Simulation summary

(0001)-oriented K2Na7Sb3 surface in P63/mmc, no. 194 by DFT-r2SCAN -> ionization potential 1.8 eV
(01-12)-oriented Sc2(CN2)3 surface in R-3c, no. 167 by DFT-r2SCAN -> ionization potential 6.6 eV
LiMnP in R-3m, (0001) surface by DFT-r2SCAN -> ionization potential 3.1 eV
(100)-oriented SrBr2 surface in Pnma, no. 62 by DFT-r2SCAN -> ionization potential 7.1 eV
AlMoO4F in C2/c, (110) surface by DFT-r2SCAN -> ionization potential 9.0 eV
(211)-oriented AlPO4 surface in P4/m, no. 83 by DFT-r2SCAN -> ionization potential 7.4 eV
V2SiO4 in Pnma, (010) surface by r2SCAN+U -> ionization potential 3.1 eV
(100)-oriented CsK2LiGe2Si2 surface in Cmcm, no. 63 by DFT-r2SCAN -> ionization potential 2.5 eV
NaYAu2As2 in Pnnm, (031) surface by r2SCAN+rVV10 -> ionization potential 4.3 eV
TeO3 in R-3c, (21-31) surface by DFT-r2SCAN -> ionization potential 6.3 eV